DFT results

| compound | space group | case | functional | remark | result |
|---|---|---|---|---|---|
| Sr$_{2}$Ni$_{4}$SnSb$_{3}$ | P$\bar{4}$m2 | neutral antisite Ni on the Sb sublattice (4-fold site), 30-atom host supercell, chemical potentials taken from the elemental phases | PBEsol | - | defect formation energy 1.56 eV |
| epsilon-Fe$_{5}$Al$_{8}$ | - | Cr at the Fe position (13-fold site), sublattice concentration 1/10 | HSE06 | - | density of states N(E) averaged over approximately E$_{F}$ ± 0.4 eV 0.274 states/eV per atom; spin polarization ratio near the Fermi energy -0.53 %; highest spin moment of any atom 3.433 μ_B |
| Co$_{8}$N | Fm$\bar{3}$m | O at the N position, sublattice concentration 1/4 | PBEsol+DMFT | - | maximum dynamically screened moment of a d shell in the paramagnetic state 1.330 μ_B; largest equal-time local magnetic moment of any d shell 1.792 μ_B |
| ZrIBr$_{2}$ | Ama2 | Te at the I position, sublattice concentration 1/8 | HSE06+D3(BJ) | doubtful: the cells may differ in a second way, such as a distortion that only some of them made, so their differences needn't come from the stated change | density of states N(E) averaged over approximately E$_{F}$ ± 0.4 eV 0.092 states/eV per atom |
| Fe$_{2}$Co$_{3}$Ni$_{2}$ | R3m | Rh at the Co position (next to 9 Co and 3 Fe), doped with 8.33% rhodium | r2SCAN | - | density of states N(E) averaged over approximately E$_{F}$ ± 0.4 eV 0.884 states/eV per atom; spin polarization ratio near the Fermi energy -69.00 %; net spin magnetisation per cell 49.37 μ_B; highest spin moment of any atom 2.917 μ_B |
| BiCrF6 | R-3 | - | GW (G₀W₀@r²SCAN) | - | calculated maximum bandgap in the neighbourhood of the Fermi energy 5.754 eV; calculated HOMO-LUMO gap 5.754 eV |
| Ga8P6AsSb | Amm2 | neutral Ga vacancy (next to 3 P and 1 Sb), 32-atom cell, from the pure elements | HSE06 | doubtful: it includes the strain energy of another functional's geometry | defect formation energy 3.64 eV |
| Ni$_{4}$CuAl$_{3}$(110) slab | P4/mmm | 8.1 Å thick film | LDA | doubtful: it includes the strain energy of another functional's geometry | γ$_{surf}$ 2.04 J/m^2 |
| MgYAu$_{2}$Zn$_{2}$(11$\bar{2}$0) slab | P$\bar{3}$m1 | 6.7 Å thick film | LDA | doubtful: it includes the strain energy of another functional's geometry | γ$_{surf}$ 1.71 J/m^2 |
| Cs2PtF6 | P-3m1 | (11-20) surface, 6.2 Å film | HSE06 | - | calculated minimum direct energy gap 4.907 eV |
| TiPt$_{4}$S$_{3}$Se$_{7}$ | P3m1 | - | rev-vdW-DF2 | doubtful: the average over energy may be far from the value at the Fermi level itself, and can even change the other way | density of states N(E) averaged over approximately E$_{F}$ ± 0.4 eV 0.243 states/eV per atom |
| GaAlNP | Pmc2$_{1}$ | - | PBEsol | doubtful: the gap is so narrow that the bands may be crossed or inverted | calculated minimum direct energy gap 0.247 eV |
| Cs$_{2}$TiBr$_{5}$I(100) slab | I4mm | 15.3 Å thick film | vdW-DF3-opt2 | - | ionization potential 6.17 eV |
| Be$_{3}$ZnO$_{4}$ | I$\bar{4}$2m | - | HSE06 | - | calculated minimum direct energy gap 6.374 eV |
| Ti$_{7}$RhAl$_{4}$C$_{4}$ | Aem2 | large pair separation | MS-PBEl | - | density of states N(E) averaged over approximately E$_{F}$ ± 0.4 eV 0.541 states/eV per atom |
| MgPb2SSe2 | P3m1 | - | PET-OMat-S (machine-learned potential) | - | C44 33.93 GPa; ν (Hill average) 0.282; polycrystalline longitudinal elastic wave velocity v$_{l}$ 3.507 km s⁻¹; polycrystalline shear wave velocity 1.932 km s⁻¹; θ$_{D}$^el 216.9 K |
| Sc8TiC6 | P1 | far pair | PBEsol | - | density of states N(E) averaged over approximately E$_{F}$ ± 0.4 eV 0.679 states/eV per atom; defect–defect interaction energy (negative if attractive) -0.046 eV |
| TaCo$_{2}$Ni(100) slab | I$\bar{4}$m2 | 5.4 Å thick film | EAM (force field) | - | γ$_{surf}$ 2.18 J/m^2 |
| TaNbV2N4 | P-6m2 | C substituting for N (next to 3 Ta and 3 V), 1 in 16 | PBEsol | - | energy of substitution 1.44 eV |
| Nb$_{4}$SbSe$_{8}$(001) slab | F$\bar{4}$3m | 15.8 Å thick film | PBEsol | - | γ$_{surf}$ 0.34 J/m^2 |
| Ti$_{4}$H$_{7}$F | P$\bar{4}$3m | - | PBEsol | - | magnetization M 0.14 μB/atom |
| TiMnFePt | F-43m | (110) surface, 4.2 Å film | PBEsol+SOC | doubtful | magnetization M 0.70 μB/atom |
| hcp Ru | P6$_{3}$/mmc | Sb substitutional, sublattice concentration 1/36 | r2SCAN | - | density of states N(E) averaged over approximately E$_{F}$ ± 0.4 eV 0.821 states/eV per atom |
| MgIn2Bi | P4/mmm | Cd substituting for In, 1 in 16 | r2SCAN | - | energy of substitution 0.10 eV |